First-principles data

compound & symmetry & functional & remark & mixing enthalpy with respect to Cmcm VO2 and Cmcm NbO2 [meV atom⁻¹] \\
\hline
Nb3VO8 & C2/m & GGA-PBEsol & doubtful: two programs disagree under PBEsol & -34.25 \\
orthorhombic NbVO4 & Cmcm & SevenNet-0 (machine-learned potential) & doubtful: the cell and its end members may not have kept one structure & -191.0 \\